Simulation summary

* SrGa2H2 [P-3m1]: DFT-PBEsol bulk modulus K 51 GPa
* Ti<sub>4</sub>Co<sub>7</sub>Ni [P2/m], at 20 GPa: HSE03 volume per atom 10.9 Å³/atom
* HfTiN [P3m1]: PET-OMat-S (machine-learned potential) lowest q = 0 optical phonon frequency ν<sub>opt</sub> (minus sign if imaginary) 159.7 cm^-1
* ZrSnS<sub>4</sub> [P3m1], 1 + 1 superlattice: rev-vdW-DF2 ω<sub>max</sub>(Γ) of the simulation cell 345.9 cm^-1
* Li<sub>4</sub>CuNBrCl [Imm2], +0.5% biaxial strain in the (010) plane: DSH calculated E<sub>g</sub>^dir 3.917 eV
* AlHfTaO<sub>6</sub> [P4<sub>2</sub>nm], on the lattice of ScHfTaO6: DFT-r2SCAN avg. NN distance r<sub>NN</sub> 2.003 Å, ⟨d⟩ from the Al site to its 6 NNs 2.015 Å
* MgMnP [P4/nmm]: DFT-PBEsol lowest q = 0 optical phonon frequency ν<sub>opt</sub> (minus sign if imaginary) 191.4 cm^-1
* In<sub>3</sub>AlN<sub>2</sub>Sb<sub>2</sub> [Pm]: HSE12s calculated E<sub>gap</sub> 0.00 eV
* V<sub>2</sub>WMo [Fm-3m]: DFT-PBEsol DOS within ~0.2 eV of E<sub>F</sub> 0.733 states/eV per atom, Fermi velocity averaged over the Fermi surface 6.179 10⁵ m/s
* Mg2ZnN2 [I4/mmm], -1% uniaxial strain along [100]: vdW-DF-C09 elastic strain energy 0.902 meV per atom, axial stress under uniaxial loading (tensile positive) -2.593 GPa
* TiSi<sub>2</sub>O<sub>6</sub> [P-31m]: LAK heat of formation -3.00 eV per atom
* CsRbIn<sub>2</sub>O<sub>4</sub> [I-4]: DFT-PBEsol volume per atom 19.8 Å³/atom
* RbLiTeF<sub>6</sub> [P312]: WC calculated E<sub>g</sub>^dir 4.181 eV
* InAl2Ga2As5 [Imm2]: DFT-PBEsol (remark: doubtful) ε(0) 14.3
* InGaPSb [Pmm2], -1.5% uniaxial strain along [100]: DFT-HSE06 lowest q = 0 optical phonon frequency ν<sub>opt</sub> (minus sign if imaginary) 33.87 cm^-1
* YNbO4 [Cmmm]: r2SCAN+D3(BJ) orientationally averaged effective hole mass (harmonic average) 2.249 m₀